Calculated properties

According to DFT (r2SCAN), KCuS (Cmcm, no. 63) has an enthalpy of formation of -0.9 eV per atom. According to PET-OMat-S (machine-learned potential), RbAg2AuSe2 (C2/m, no. 12) has an enthalpy of formation of -0.5 eV per atom. At the PET-MAD-S 1.6 (machine-learned potential) level, GaAl2N3 (Amm2, no. 38) shows an enthalpy of formation of -1.2 eV per atom. At the DFT (r2SCAN) level, LaAuO3 (Pm-3m) shows an enthalpy of formation of -1.6 eV per atom. According to rVV10, C6H6N2O4S (Cc) has an enthalpy of formation of -0.3 eV per atom. At the DFT (LDA) level, SnSi2O6 (C222) (P2 order with 67% unlike pairs) (remark: doubtful: it includes the strain energy of another functional's geometry) shows an enthalpy of formation of -2.4 eV per atom. At the DFT (r2SCAN) level, Ba3SrZn2O6 (C2) shows an enthalpy of formation of -2.4 eV per atom. At the DFT (r2SCAN) level, La2ScAlO6 (C2/m) shows an enthalpy of formation of -3.7 eV per atom. According to DFT (LDA), W2MoNi (Fm-3m, no. 225) (remark: doubtful: it includes the strain energy of another functional's geometry) has an enthalpy of formation of 0.3 eV per atom. At the DFT-PBEsol level, LaY2O4 (Cmcm, no. 63) shows an enthalpy of formation of -3.4 eV per atom. According to DFT (r2SCAN), CaMnTeSO8 (P3m1) has an enthalpy of formation of -1.7 eV per atom. At the DFT-PBEsol level, AuCu4NiSn2 (Amm2, no. 38) shows an enthalpy of formation of 0.0 eV per atom. At the hybrid DFT (HSE06) level, H4MnAs3NS6 (R3, no. 146) shows an enthalpy of formation of -0.4 eV per atom. At the OFR2 level, Ag2ZnAlTe4 (Aem2, no. 39) (remark: doubtful: it includes the strain energy of another functional's geometry) shows an enthalpy of formation of -0.3 eV per atom. According to hybrid DFT (HSE06), NbVN (P4/nmm, no. 129) has an enthalpy of formation of -1.0 eV per atom. At the TPSS level, V2CrSi6 (C222, no. 21) (remark: doubtful: it includes the strain energy of another functional's geometry) shows an enthalpy of formation of -0.5 eV per atom. According to PET-OMat-S (machine-learned potential), VHg5Ag2 (I4/mmm) has an enthalpy of formation of 0.2 eV per atom. According to DFT (LDA), MoSSe (Pm, no. 6) (remark: doubtful: it includes the strain energy of another functional's geometry) has an enthalpy of formation of -0.8 eV per atom. At the DFT-PBEsol level, ZrRuFeAl (F-43m) shows an enthalpy of formation of -0.5 eV per atom. According to DFT (LDA), Ta3W4 (R3m, no. 160) (remark: doubtful: it includes the strain energy of another functional's geometry) has an enthalpy of formation of -0.1 eV per atom. At the DFT-PBEsol level, Pd3Au2AgPb2 (Amm2, no. 38) shows an enthalpy of formation of -0.1 eV per atom. At the PBEsol+D3(BJ) level, CsCaBiBr6 (P-31c, no. 163) (remark: doubtful: it includes the strain energy of another functional's geometry) shows an enthalpy of formation of -1.8 eV per atom. According to SevenNet-0 (machine-learned potential), InSb2Al2P5 (C2221) has an enthalpy of formation of -0.2 eV per atom. At the DFT-PBEsol level, NbCo3Al2 (P4/mmm) shows an enthalpy of formation of -0.5 eV per atom.